Simulation summary

At the r²SCAN level, Co₃CeB₂ (P6/mmm, no. 191) shows a density of states within about 0.4 eV of the Fermi level of 0.674 states/eV per atom.

At the BLYP level, C15 Laves phase V₂Ta shows a density of states within about 0.4 eV of the Fermi level of 1.274 states/eV per atom.

According to WC, As at the Si position (As_Si) in Cu₃SrSi₂ (P6₃/mmc, no. 194) (substitution level 1/12) has a density of states within about 0.4 eV of the Fermi level of 0.371 states/eV per atom.

At the PBEsol level, a neutral O self-interstitial (Oᵢ) in RuZr₂Sr₃O₉ (P4/mmm, no. 123) (supercell of 30 atoms) shows a density of states within about 0.4 eV of the Fermi level of 0.258 states/eV per atom, a spin polarisation near the Fermi level of -8.37 %, a net spin moment of the cell of 5.742 μB and a largest spin moment on one atom of 1.107 μB.

According to r2SCAN+rVV10+SOC, In₂NbHf₅ (C2/m, no. 12) has a density of states within about 0.4 eV of the Fermi level of 0.818 states/eV per atom.

At the r2SCAN+SOC level, NiTi₃ (Pm3̄n, no. 223) shows a density of states within about 0.4 eV of the Fermi level of 1.226 states/eV per atom.

According to HSE06, a neutral Mg-site vacancy (V_Mg) in Rh₂MgSi (Cmcm, no. 63) (supercell of 24 atoms) has a density of states within about 0.4 eV of the Fermi level of 0.371 states/eV per atom.

According to HSE06, Mg at the Ir position (Mg_Ir) (site 1 of 2) in IrTa (Pmma, no. 51) (substitution level 1/12) has a density of states within about 0.4 eV of the Fermi level of 0.618 states/eV per atom.

At the BEEF-vdW level, ZnCu₂GeSTe₃ (Cm, no. 8) shows a density of states within about 0.4 eV of the Fermi level of 0.149 states/eV per atom.

At the optB86b-vdW level, Ta at the Pt position (Ta_Pt) in Cr3Si-type PtNb₃ (substitution level 1/8) shows a density of states within about 0.4 eV of the Fermi level of 1.022 states/eV per atom.

According to r²SCAN, Y at the Th position (Y_Th) in Os₂Th (Fd3̄m, no. 227) (12.5% Y doping) has a density of states within about 0.4 eV of the Fermi level of 0.877 states/eV per atom.

According to PBEsol, YZrB4 (P6/mmm) has a density of states within about 0.4 eV of the Fermi level of 0.238 states/eV per atom.

According to r²SCAN, a neutral C-site vacancy (V_C) in Zr₃C₂ (R3̄m, no. 166) (supercell of 35 atoms) has a density of states within about 0.4 eV of the Fermi level of 0.554 states/eV per atom.

According to PBEsol, a neutral Al-site vacancy (V_Al) (6-fold site) in Al₇In₆ (R3̄m, no. 166) (supercell of 26 atoms) has a density of states within about 0.4 eV of the Fermi level of 0.425 states/eV per atom.

At the SG4 level, a neutral Ta-site vacancy (V_Ta) (site 3 of 4) in RuTa₁₅ (Pm3̄m, no. 221) (supercell of 32 atoms) shows a density of states within about 0.4 eV of the Fermi level of 1.133 states/eV per atom.

At the PBEsol level, Ni substituting for Au in Ba5Rh2Au (Fmmm) (1 in 4) shows a density of states within about 0.4 eV of the Fermi level of 0.662 states/eV per atom.

According to r2SCAN+D3(BJ), MoSnO₄ (I4₁md, no. 109) (remark: not the ground state) has a density of states within about 0.4 eV of the Fermi level of 0.158 states/eV per atom, a spin polarisation near the Fermi level of 99.38 % and a largest spin moment on one atom of 1.317 μB.

At the PBEsol level, a neutral Mn vacancy (site 2 of 5) in Mn14FeCo (P4/mmm) (32-atom cell) (remark: doubtful: two programs disagree under PBEsol) shows a density of states within about 0.4 eV of the Fermi level of 1.296 states/eV per atom, a spin polarisation near the Fermi level of 2.33 %, a net spin moment of the cell of 4.832 μB and a largest spin moment on one atom of 1.681 μB.

According to optB88-vdW, Hf substituting for Ti in TiCoNi2Al4 (P4/mmm) (1 in 4) has a density of states within about 0.4 eV of the Fermi level of 0.570 states/eV per atom.

At the r2SCAN+rVV10 level, a neutral Si vacancy in BaGa2Si2 (Cmcm) (30-atom cell) shows a density of states within about 0.4 eV of the Fermi level of 0.249 states/eV per atom.

According to HSE06+D3(BJ), a neutral Ta vacancy (next to 4 S and 2 Se) in Ta3MoS6Se2 (Imm2) (24-atom cell) has a density of states within about 0.4 eV of the Fermi level of 0.422 states/eV per atom.

At the BEEF-vdW level, a neutral Fe vacancy in FeZnSn2O6 (R3) (40-atom cell) shows a density of states within about 0.4 eV of the Fermi level of 0.199 states/eV per atom, a spin polarisation near the Fermi level of -99.49 %, a net spin moment of the cell of 14 μB and a largest spin moment on one atom of 3.893 μB.

According to r²SCAN, neutral antisite Ta on the Co sublattice (Ta_Co) in ZnCoRuTa (F4̄3m, no. 216) (supercell of 32 atoms) has a density of states within about 0.4 eV of the Fermi level of 0.388 states/eV per atom.

According to HSE06, CuPdCa₂P₂ (P6̄m2, no. 187) (remark: doubtful) has a density of states within about 0.4 eV of the Fermi level of 0.178 states/eV per atom.